Simulation summary

[MACE-MPA-0 (machine-learned potential)] Hf3CN in R32: formation energy = -1.2 eV atom⁻¹
[SevenNet-l3i5 (machine-learned potential)] Ga2AlBN2As2 in Pm, SL with (m, n) = (1, 1): formation energy = -0.2 eV atom⁻¹
[DFT-LDA] BAlSbAs in Pc, SL with (m, n) = (2, 2): formation energy = 0.2 eV atom⁻¹
[DFT-LDA] Pb2Cd2Se2TeS in Pm, SL with (m, n) = (1, 1): formation energy = -0.4 eV atom⁻¹
[SCAN] ordered Mo0.5W0.5N in P-3m1, SL with (m, n) = (1, 1) (remark: doubtful: it includes the strain energy of another functional's geometry): formation energy = -0.3 eV atom⁻¹
[PBE+D3] GaTe (gallium(II) telluride), two-dimensional (2D) nanosheet: formation energy = -0.3 eV atom⁻¹
[PBE+D3(BJ)] ordered Si0.5Ge0.5S2 in Pbcm, SL with (m, n) = (2, 2): formation energy = -0.6 eV atom⁻¹
[DFT (PBE)] Na2TaNbO6 in R3: formation energy = -2.6 eV atom⁻¹
[SevenNet-0 (machine-learned potential)] NaLiTaNbO6 in R3, SL with (m, n) = (2, 2): formation energy = -2.6 eV atom⁻¹
[MACE-MPA-0 (machine-learned potential)] La2Br3Cl3 in P-6, 3 + 3 superlattice: formation energy = -2.4 eV atom⁻¹
[AM05] TaWCN in Pmm2 (remark: doubtful: it includes the strain energy of another functional's geometry): formation energy = -0.7 eV atom⁻¹
[PET-OMAD-S (machine-learned potential)] Sc2AlBP4 in Pm: formation energy = -0.6 eV atom⁻¹
[DFT (PBEsol)] BaSrPt2Al2 in Pmm2, SL with (m, n) = (2, 2): formation energy = -0.7 eV atom⁻¹
[r2SCAN+rVV10] TaWMo in Fmm2 (remark: doubtful: it includes the strain energy of another functional's geometry): formation energy = -0.1 eV atom⁻¹
[PET-OMAD-S (machine-learned potential)] TiHfS4 in Cmmm: formation energy = -1.4 eV atom⁻¹
[DFT (PBEsol)] Zr2Sn2S4SeTe3 in Cm, SL with (m, n) = (1, 1): formation energy = -0.8 eV atom⁻¹
[DFT (PBEsol)] K4BrClI2 in Cm, SL with (m, n) = (1, 1) (remark: doubtful: it includes the strain energy of another functional's geometry): formation energy = -1.7 eV atom⁻¹
[MACE-MPA-0 (machine-learned potential)] HfSn3S8 in R-3m: formation energy = -0.7 eV atom⁻¹
[PBE+D3(BJ)] Al3PSbAs in Pmm2, SL with (m, n) = (1, 1) (remark: doubtful: it includes the strain energy of another functional's geometry): formation energy = -0.3 eV atom⁻¹
[DFT (PBEsol)] RbO in Immm: formation energy = -1.1 eV atom⁻¹; vs measured: formation enthalpy = -472 kJ/mol for Rb2O2, or -1.223 eV/atom (298 K)
[DFT (PBEsol)] NiRuSi4 in P4/nmm, 2 + 2 superlattice: formation energy = -0.4 eV atom⁻¹
[SevenNet-l3i5 (machine-learned potential)] Na6ZnAlSn in C2/m, SL with (m, n) = (2, 2): formation energy = 0.0 eV atom⁻¹
[r2SCAN meta-GGA] CsSnIClBr in Pmm2, SL with (m, n) = (2, 2): formation energy = -1.4 eV atom⁻¹
[PET-OMat-S (machine-learned potential)] Ni2In-type MnNiSi: formation energy = -0.4 eV atom⁻¹
[revPBE] CaCl2 (calcium dichloride) in Fm-3m: formation energy = -2.3 eV atom⁻¹; vs measured: CaCl2 (Pnnm): formation enthalpy = -795 kJ/mol, or -2.75 eV/atom (standard enthalpy, from Born-Haber cycle data)
[DFT-LDA] CdHgZn2Te4 in P3m1, SL with (m, n) = (2, 2): formation energy = -0.3 eV atom⁻¹
[vdW-DF2] C15 HfZn2 in Fd-3m (remark: doubtful: it includes the strain energy of another functional's geometry): formation energy = -0.2 eV atom⁻¹
[PET-OMat-S (machine-learned potential)] TiVSiGe in Pmmm, SL with (m, n) = (2, 2): formation energy = -0.3 eV atom⁻¹
[DFT (PBEsol)] Sn3Ge in P-4m2: formation energy = 0.0 eV atom⁻¹
[r2SCAN meta-GGA] AgPtCuAl in P4/mmm, 1 + 1 superlattice (remark: doubtful: it includes the strain energy of another functional's geometry): formation energy = -0.4 eV atom⁻¹
[MACE-MPA-0 (machine-learned potential)] BaSrCuO2Te in P4/mmm, SL with (m, n) = (2, 2): formation energy = -1.8 eV atom⁻¹
[PET-MAD-S 1.6 (machine-learned potential)] MgInNb6 in P-4m2, SL with (m, n) = (2, 2): formation energy = 0.1 eV atom⁻¹